DFT results

PBE gives SnPt2Gd (P63/mmc) an energy of formation of -1.0 eV/atom.

r2SCAN gives FeCs2H5 (Cm) an energy of formation of -0.1 eV/atom.

HSE06 predicts that AgYS2 (I41md) has an energy of formation of -1.5 eV/atom.

r2SCAN+rVV10 predicts that TcCu2O3 (C2/m) has an energy of formation of -1.0 eV/atom.